Calculated properties

Q: What does DFT (PBEsol) give for Al substituting for Ni at the coincidence interface of Si-terminated NiSi2(111) with N-terminated TiN(111) (one solute atom per 0.88 nm², matched at 7:12 surface cells, rotated by 10.9°, TiN strained by -2.8% and -2.8%) (remark: the same calculation in r2SCAN missed its lab check; an idealized interface, with no sites tried inside the TiN; the conductor would break within itself first; the fracture surfaces are metastable)?
A: The ΔW$_{sep}$ per solute atom (Rice-Wang), solute on the NiSi$_2$ fracture surface, negative for embrittlement is -1.06 eV.

Task: estimate the optB88-vdW//rev-vdW-DF2 result for Ir(CH2CHCH2)3 adsorbed on Ir(111) precovered with 5.6 CO per nm² (1.61 nm² cell) (remark: the same calculation in rev-vdW-DF2 missed its lab check on clean surfaces; it binds differently on the clean surface).
Answer: coverage-induced change in adsorption energy from the clean surface (positive if weaker) -0.02 eV

Task: estimate the harmonic transition-state theory on r2SCAN+rVV10//rev-vdW-DF2 result for SiH$_2$I$_2$* → SiHI$_2$* + H* on Cl-precovered, Si-terminated NiSi$_2$(111) (8.7 Cl/nm²) (slab area 1.15 × 10⁻¹⁴ cm² per cell) (remark: the same calculation in rev-vdW-DF2 missed its lab check on clean surfaces' barriers; the surface itself rearranges; the layer rearranges into a higher form than its reference, and a lower one may exist).
Answer: log₁₀ of the forward rate constant k$_f$ (s⁻¹) at 200 °C -10.7, log₁₀ of the forward rate constant k$_f$ (s⁻¹) at 300 °C -6.5, log₁₀ of the forward rate constant k$_f$ (s⁻¹) at 400 °C -3.7 and log₁₀ of the reaction probability per gas-surface collision at 300 °C, without blocking by the layer -20.4

Q: What does r2SCAN+rVV10 give for the etch step *Ti + *OH + HF(g) + NH3(g) → *Ti-F + H2O(g) + NH3(g) (HF turning OH into H2O, with NH3 as the proton's relay, with its F going to Ti) on tetragonal-phase SrTiO$_3$(001), SrO-terminated and hydroxylated (3.3 Sr–OH–Sr bridges and 3.3 lattice OH per nm²) (periodic surface cell, 1.21 nm² in area) (remark: not checked against measurements; a better way to the gas may need less; the surface is metastable, as it has a lower form)?
A: The E$_{des}$,total (both gaseous products) is 1.46 eV.

Q: What does r2SCAN on HSE06 geometries give for Ga on P's site in zinc-blende InP [F-43m] (charge 0, spin 1, about C3v symmetry, nucleus: Ga with 4 In at 2.54 to 2.69 Å, part of the defect and with the most spin) (remark: the ground state is unsure; the isotropic part lacks core polarization; in a test radical the isotropic part was over 25% off the all-electron value)?
A: The isotropic hyperfine parameter a(⁶⁹Ga) is -117 MHz and the ⁶⁹Ga anisotropic hyperfine parameter b (A∥ = a + 2b) is -44.7 MHz.

Task: estimate the ωB97M-V/SMD//B3LYP-D4 result for Ge-Ge bond cleavage in GeH$_2$(GeH$_3$)-GeH$_3$ (a cluster model of germanium) by OH⁻ in aqueous solution (6 additional explicit water molecules, 1 M etchant, direct pathway without adduct formation) (remark: this method missed its lab check; the change with temperature is unreliable; ωB97M-V's barriers for Ge and SiGe are far above those from measured etch rates).
Answer: Gibbs free energy of activation ΔG‡ at 80 °C for the greatest climb from the reactants or any previously reached minimum 118.5 kJ/mol and log10 of the pseudo-first-order Eyring rate constant per bond in s⁻¹ at 80 °C and 1 mol/L etchant -4.7

Q: What does r2SCAN ΔSCF give for a hydroxyl's O at interstitial H (charge +1) in amorphous ternary oxide containing gallium and zinc in a mole ratio of 1 to 1 (remark: a learned potential made the glass; without the cell's charged background, about 0.2 eV higher per unit of positive charge; some sites include a lasting rearrangement of the glass)?
A: The O 1s ⟨ΔE$_b$⟩ over 32 sites (zero at the mean O binding energy of the film without defects) is 1.47 eV, the lowest O 1s core-level shift among 32 sites, relative to the mean O 1s binding energy of the defect-free film is 0.77 eV, the maximum ΔE$_B$(O 1s) over 32 sites, referenced to the mean for O in the defect-free film is 2.20 eV, the site-averaged O 1s CLS in 2-fold gallium coordination (6 sites, site BE minus mean O BE in the defect-free film) is 1.72 eV, the average O 1s BE shift for the 12 sites with 1 Ga and 1 Zn nearest neighbors (vs. the O mean in the defect-free film) is 1.40 eV and the average O 1s BE shift for the 9 sites with 1 Ga and 2 Zn nearest neighbors (vs. the O mean in the defect-free film) is 1.31 eV.

Q: What does PBE0-D3(BJ) on r2SCAN+rVV10 geometries give for one N2 molecule in amorphous TiO$_2$ network (most stable location in one simulation box, center-to-nearest-atom distance in undisturbed glass: 2.07 Å, shortest contact: N···Ti 2.43 Å) (remark: not checked against measurements; a learned potential made the glass)?
A: The E(host + dissolved gas) − E(host) − E(free gas) is 1.22 eV.

Task: estimate the rev-vdW-DF2 result for the band of the rock of NH2 bonded to Si (mixed with the motion of the slab's own bonds; 7 modes per cell) at the reacting site before the step N-H* + HfCl4 → N-HfCl3* + HCl on NH$_2$-functionalized (101) face of α-cristobalite SiO$_2$ (4.9 groups/nm²) (computational cell 1.6 nm² in area) (remark: such values missed their lab check in r2SCAN+rVV10; one of several forms of this termination).
Answer: harmonic vibrational frequency (intensity-weighted average) 907 1/cm

Task: estimate the PBEsol + Kubo-Greenwood result for gallium atoms randomly occupying silicon lattice sites in orthorhombic TiSi$_2$ (titanium disilicide) [Fddd] (mean over directions with stationary atoms, defect-to-lattice-site ratio 11.9:100, or 18% of the silicon positions).
Answer: residual resistivity ρ$_0$ 23.4 μΩ-cm and specific residual resistivity of the defects ρ$_0$/c 2.0 μΩ cm per % of sites

Q: What does r2SCAN on r2SCAN+rVV10 geometries give for a B atom (bonded to 3 F, and to F of the surface) of intact adsorbed BF3 on fluorinated monoclinic HfO2(-111), with 18.3 F per nm² (coverage 0.76 per nm²) (remark: the surface is metastable, as it has a lower form; a bond of the surface opens)?
A: The ground-state Bader charge of B is 2.47 e, the Bader charge of B with the core hole (hole charge included) is 2.42 e and the adsorbate Bader electron gain in the core-hole state (overstates charge transfer) is 0.31.

Task: estimate the r2SCAN meta-GGA result for a Ga atom (bonded to 4 O; 3.11 Å from the defect) (the higher in coupling of 2 such) at interstitial H (charge -1; as H on metal; nearest metals In at 1.7 Å, Ga at 2.5 Å, Ga at 3.1 Å, Ga at 3.1 Å and In at 3.2 Å) in amorphous indium gallium zinc oxide with an atomic ratio of In:Ga:Zn = 1:2:1 (remark: such values missed their lab check; a learned potential made the glass; usually not the lowest form at this charge).
Answer: ⁷¹Ga QCC (C_Q) 18.3 MHz and asymmetry parameter of the nuclear quadrupole interaction 0.24

Q: What does PBEsol on HSE06 geometries give for O on P's site next to a vacancy of Ga in zinc-blende GaP [F-43m] (charge -1, spin 1/2, about C1 symmetry, nucleus: P with 3 Ga at 2.33 to 2.37 Å, with the most spin)?
A: The net unpaired spin inside the atomic Voronoi polyhedron is 0.300 electrons.

Q: What does r2SCAN+rVV10 give for the etch step (*Ge)2GeCl2 + Cl(g) → (*Ge)GeCl3 + *Ge• (Cl• breaking the Ge-Ge back bond; once the site has reacted with 1 HCl) on H-terminated Ge(111) with one H per top-layer Ge atom (periodic surface cell, 1.25 nm² in area) (remark: not checked against measurements; its electronic state is in doubt; without the halogen atom's spin-orbit coupling)?
A: The ΔE from the separated reactants to the product is -1.73 eV.

Task: estimate the r2SCAN+rVV10 result for wurtzite AlN:Si with 6.25% cation-site substitution and 2.08% of cation sites vacant for charge compensation ((0001) film, ε$_{xx}$ = ε$_{yy}$ = +1%, single SQS cell (Al$_{44}$Si$_3$N$_{48}$)).
Answer: (σ$_{xx}$ + σ$_{yy}$)/2 with z along the plane normal, tensile positive 4.5 GPa

Q: What does HSE06 (partly with r2SCAN force constants) + T-matrix and Boltzmann transport give for tin incorporated on the indium sublattice in rhombohedral ZnInGaO$_4$ (indium gallium zinc oxide) [R3m] (ordered model, q = +1, n$_{def}$ = 1×10²⁰ cm⁻³, without phonon-carrier scattering) (remark: the same calculation in r2SCAN missed its lab check on dopants that give free carriers; the defect's scattering is probably a little low; the real, disordered material conducts heat much less well)?
A: The average phonon-defect scattering rate at 0.5 THz due to force-constant changes only is 0.0030 ns⁻¹, the average phonon-defect scattering rate at 1 THz due to force-constant changes only is 0.042 ns⁻¹, the average phonon-defect scattering rate at 1.5 THz due to force-constant changes only is 0.18 ns⁻¹ and the average phonon-defect scattering rate at 2 THz due to force-constant changes only is 0.51 ns⁻¹.